DFT results

According to transition-state theory on ωB97M-V//PBE0-D3(BJ), the gas-phase reaction HfCp(NMe2)3 + HF → HfCpF(NMe2)2 + HNMe2 (remark: not checked against measurements; the reactants first form a complex; the barrier from the reactants' complex may be much higher; at the collision or kT/h limit) has a log10 of the effective first-order rate constant in s⁻¹ for 100 Pa of coreactant at 200 °C of 6.9. At the transition-state theory on r2SCAN-D4//ωB97M-V level, the gas-phase reaction IrCl3 + H2 → IrHCl2 + HCl (remark: not checked against measurements; oxidative addition wasn't searched) shows a log10 of the effective first-order rate constant in s⁻¹ for 100 Pa of coreactant at 200 °C of 2.0, a log10 of the effective first-order rate constant in s⁻¹ for 100 Pa of coreactant at 300 °C of 2.5 and a log10 of the effective first-order rate constant in s⁻¹ for 100 Pa of coreactant at 400 °C of 2.8. According to transition-state theory on ωB97M-V//PBE0-D3(BJ), the gas-phase reaction Ti(OMe)4 + NH3 → Ti(NH2)(OMe)3 + MeOH (remark: not checked against measurements; the saddle lies below the separated products; the barrier from the reactants' complex may be much higher) has a log10 of the effective first-order rate constant in s⁻¹ for 100 Pa of coreactant at 200 °C of -4.1, a log10 of the effective first-order rate constant in s⁻¹ for 100 Pa of coreactant at 300 °C of -3.0 and a log10 of the effective first-order rate constant in s⁻¹ for 100 Pa of coreactant at 400 °C of -2.1. At the transition-state theory on PBE0-D3(BJ) level, the gas-phase reaction SiH4 + H2S → SiH3(SH) + H2 (remark: not checked against measurements; the barrier from the reactants' complex may be much higher) shows a log10 of the effective first-order rate constant in s⁻¹ for 100 Pa of coreactant at 200 °C of -16.1, a log10 of the effective first-order rate constant in s⁻¹ for 100 Pa of coreactant at 300 °C of -12.5 and a log10 of the effective first-order rate constant in s⁻¹ for 100 Pa of coreactant at 400 °C of -10.0. According to transition-state theory on ωB97M(2)//PBE0-D3(BJ), the gas-phase reaction Pt(acac)2 + H2 → PtH(acac) + Hacac (acac: acetylacetonato) (remark: not checked against measurements; the saddle lies below the separated products; oxidative addition wasn't searched) has a log10 of the effective first-order rate constant in s⁻¹ for 100 Pa of coreactant at 200 °C of -9.8, a log10 of the effective first-order rate constant in s⁻¹ for 100 Pa of coreactant at 300 °C of -7.1 and a log10 of the effective first-order rate constant in s⁻¹ for 100 Pa of coreactant at 400 °C of -5.2. At the transition-state theory on PBE0-D3(BJ) level, the gas-phase reaction MoCpMe(CO)3 + H2 → MoCpH(CO)3 + CH4 (remark: not checked against measurements; oxidative addition wasn't searched) shows a log10 of the effective first-order rate constant in s⁻¹ for 100 Pa of coreactant at 200 °C of -15.7, a log10 of the effective first-order rate constant in s⁻¹ for 100 Pa of coreactant at 300 °C of -12.2 and a log10 of the effective first-order rate constant in s⁻¹ for 100 Pa of coreactant at 400 °C of -9.6. According to transition-state theory on ωB97M-V//PBE0-D3(BJ), the gas-phase reaction TiCp2Cl2 + H2 → TiCp2HCl + HCl (remark: not checked against measurements) has a log10 of the effective first-order rate constant in s⁻¹ for 100 Pa of coreactant at 200 °C of -11.3, a log10 of the effective first-order rate constant in s⁻¹ for 100 Pa of coreactant at 300 °C of -8.7 and a log10 of the effective first-order rate constant in s⁻¹ for 100 Pa of coreactant at 400 °C of -6.8. According to transition-state theory on CCSD(T)//ωB97M-V, the gas-phase reaction IrCp(cod) + NH3 → Ir(NH2)(cod) + CpH (cod: 1,5-cyclooctadiene) (remark: not checked against measurements; the saddle lies below the separated products; a species has a lower, rearranged form; the barrier from the reactants' complex may be much higher) has a log10 of the effective first-order rate constant in s⁻¹ for 100 Pa of coreactant at 200 °C of -16.1, a log10 of the effective first-order rate constant in s⁻¹ for 100 Pa of coreactant at 300 °C of -11.8 and a log10 of the effective first-order rate constant in s⁻¹ for 100 Pa of coreactant at 400 °C of -9.5.